Simulation summary

Formula & Space group & System & Functional & Remark & Result \\
\hline
tetragonal C1 Si3 & P4̄m2, #115 & - & DFT-PBEsol & doubtful & ab-plane electron-phonon resistivity at 300 K 50.36 μΩ cm; c-axis resistivity due to electron-phonon scattering at 300 K 89.83 μΩ cm; λep 0.259; electron MFP at 300 K 9.438 nm \\
monoclinic Mg3 N4 Sn1 Sr1 & Cm, #8 & +0.75% biaxial strain in the (001) plane & DFT (r2SCAN) & - & volume per atom 14 Å^3/atom \\
hexagonal Al1 N1 Sc2 & P6₃/mmc, #194 & - & MACE-MPA-0 (machine-learned potential) & - & volume per atom 16 Å^3/atom \\
chalcopyrite CuBSe₂ & - & -3% uniaxial strain along [110] & DFT (r2SCAN) & - & static k value 10 \\
tetragonal Mn1 Si2 & P4/mmm, #123 & - & DFT (r2SCAN) & - & net magnetic moment μ 0.3 μB per atom \\
rhombohedral C1 N2 Zn1 & R3̄m, #166 & - & PET-OMat-S (machine-learned potential) & - & lowest optical phonon frequency at Γ (imaginary shown as negative) 154.4 cm⁻¹ \\
rhombohedral Cr1 Cu1 Se2 & R3m, #160 & at 5 GPa & DFT (r2SCAN) & - & net magnetic moment μ 0.8 μB per atom \\
tetragonal Ba1 Pt2 Zn2 & I4/mmm, #139 & - & hybrid DFT (HSE06) & - & volume per atom 21 Å^3/atom \\
D019 Ti₃In & - & - & HSE03 & - & volume per atom 18 Å^3/atom \\
WMnFeAl & F-43m & -1% biaxial strain in the (001) plane & DFT-PBEsol & - & D(E) averaged from about 0.2 eV below to about 0.2 eV above EF 0.258 states/eV per atom; average Fermi velocity 2.210 10⁵ m/s; energy relative to the unstrained structure 3.928 meV per atom; mean in-plane stress σ∥ (positive = tensile) -5.204 GPa \\
trigonal S5 Te1 Zr3 & P3m1, #156 & - & hybrid DFT (HSE06) & - & D(E) averaged from about 0.2 eV below to about 0.2 eV above EF 0.151 states/eV per atom \\
wurtzite ZnSe & - & +5.4% shear strain between [11-20] and [1-100] & BLYP & - & energy relative to the unstrained structure 5.726 meV per atom; τ_shear 1.358 GPa \\
ThCr2Si2-type LaCo₂P₂ & I4/mmm, #139 & at 2 GPa & DFT (r2SCAN) & - & volumetric strain -1.639 % \\
monoclinic As1 I1 Se1 & P2₁/m, #11 & - & r2SCAN+D3(BJ) & - & crystal density 5.103 g/cm³; average nearest-neighbor distance ⟨dNN⟩ 2.644 Å; lattice parameter a 6.810 Å; lattice parameter b 3.912 Å; lattice parameter c 6.868 Å; lattice parameter β (conventional cell) 92.81 degrees \\
wurtzite-derived Mg₂SbN₃ & Cmc2₁, #36 & -2.4% uniaxial strain along [001], other dimensions held & PET-OMat-S (machine-learned potential) & - & energy relative to the unstrained structure 4.557 meV per atom; σ (uniaxial, tension positive) -4.343 GPa \\
orthorhombic La1 O4 Sb1 & Cmmm, #65 & - & hybrid DFT (HSE06) & - & computed smallest direct gap 2.879 eV; harmonic mean of the directional hole effective masses 1.026 m_0 \\